Simulation summary

HSE06 with spin–orbit coupling predicts that conduction electrons in hexagonal La3CuSiS7 (space group #173) has a Seebeck coefficient at 300 K and a carrier concentration of 1e+18 cm⁻³ of -530 μV K⁻¹, a Seebeck coefficient at 300 K and a carrier concentration of 1e+19 cm⁻³ of -333 μV K⁻¹, a Seebeck coefficient at 300 K and a carrier concentration of 1e+20 cm⁻³ of -149 μV K⁻¹ and a Seebeck coefficient at 300 K and a carrier concentration of 1e+21 cm⁻³ of -21 μV K⁻¹.